Li substituting for Ag (site 6 of 6) in Ag2Cu (P3m1) (1 in 24) was studied in HSE, where its DOS within ~0.4 eV of EF equals 0.230 states/eV per atom.

Within rev-vdW-DF2, P substituting for Se (site 1 of 6) in TaWSSe3 (Cm) (1 in 12) is found to have a DOS within ~0.4 eV of EF of 0.357 states/eV per atom.